First-principles data

Bi6WO12 (space group R-3) | r2SCAN+D3(BJ) | calculated band gap 2.66 eV